DFT results

1. Ba2PoO4 (I4/mmm): an independent-particle absorption spectrum (r2SCAN, shifted to r2SCAN+rVV10's gap) calculated absorption onset offset E_onset − Eg 0.03 eV
2. Li2AlO2F (P-3m1), gap: HSE06, wavelength: 589, thickness: 500: an independent-particle absorption spectrum (r2SCAN, shifted to HSE06's gap) calculated absorption onset offset E_onset − Eg 0.00 eV, n at 589 nm 1.59, birefringence at 589 nm 0.018
3. CsK2Cu3As2 (R-3m), gap: own, wavelength: 589, thickness: 500: r2SCAN+rVV10 calculated absorption onset offset E_onset − Eg 0.06 eV, calculated EP at the smallest direct gap 2.04 eV, n at 589 nm 3.26, birefringence at 589 nm 0.167
4. Sr(N3)Cl (P21/m), gap: HSE06, wavelength: 589, thickness: 500: an independent-particle absorption spectrum (r2SCAN+rVV10, shifted to HSE06's gap) calculated absorption onset offset E_onset − Eg 0.21 eV, difference in optical absorption threshold between polarizations 0.32 eV, optical absorption coefficient α at 589 nm 0.00 per μm, theoretical maximum solar cell efficiency for a film 500 nm thick 0.0 %, n at 589 nm 1.91, birefringence at 589 nm 0.639
5. Al2WO6 (P-31m): an independent-particle absorption spectrum (r2SCAN+rVV10, shifted to G0W0's gap) calculated absorption onset offset E_onset − Eg 0.45 eV
6. BiScKr2F6 (Fm-3m), gap: HSE06, wavelength: 193, thickness: 500: an independent-particle absorption spectrum (r2SCAN, shifted to HSE06's gap) calculated absorption onset offset E_onset − Eg 0.00 eV, difference in optical absorption threshold between polarizations 0.00 eV, optical absorption coefficient α at 193 nm 0.00 per μm, theoretical maximum solar cell efficiency for a film 500 nm thick 0.0 %, n at 193 nm 2.02, birefringence at 193 nm 0.000
7. Li4MoO5 (Cc), gap: HSE06, wavelength: 1550, thickness: 500: an independent-particle absorption spectrum (r2SCAN+rVV10, shifted to HSE06's gap) calculated absorption onset offset E_onset − Eg 0.07 eV, difference in optical absorption threshold between polarizations 0.11 eV, optical absorption coefficient α at 1550 nm 0.00 per μm, theoretical maximum solar cell efficiency for a film 500 nm thick 0.1 %, n at 1550 nm 2.17, birefringence at 1550 nm 0.146
8. NbOBr2 (P2), gap: HSE06, wavelength: 589, thickness: 500: an independent-particle absorption spectrum (r2SCAN, shifted to HSE06's gap) calculated absorption onset offset E_onset − Eg 0.41 eV, n at 589 nm 2.48, birefringence at 589 nm 0.643
9. chalcopyrite CdSnP2 (I-42d), gap: HSE06, wavelength: 589, thickness: 500: an independent-particle absorption spectrum (r2SCAN, shifted to HSE06's gap) calculated absorption onset offset E_onset − Eg 0.12 eV, difference in optical absorption threshold between polarizations 0.10 eV, optical absorption coefficient α at 589 nm 7.16 per μm, theoretical maximum solar cell efficiency for a film 500 nm thick 29.3 %, n at 589 nm 3.72, birefringence at 589 nm 0.036; vs measured: refractive index = 3.1 (chalcopyrite, at 1600 nm)
10. elpasolite Cs2AgSbCl6, gap: HSE06, wavelength: 589, thickness: 500: an independent-particle absorption spectrum (r2SCAN+rVV10, shifted to HSE06's gap) calculated absorption onset offset E_onset − Eg 1.11 eV, difference in optical absorption threshold between polarizations 0.00 eV, optical absorption coefficient α at 589 nm 0.00 per μm, theoretical maximum solar cell efficiency for a film 500 nm thick 1.5 %, n at 589 nm 2.22, birefringence at 589 nm 0.000
11. TiMoB2O8 (I-4m2), gap: HSE06, wavelength: 589, thickness: 500: an independent-particle absorption spectrum (r2SCAN, shifted to HSE06's gap) calculated absorption onset offset E_onset − Eg 0.14 eV, n at 589 nm 2.64, birefringence at 589 nm 0.035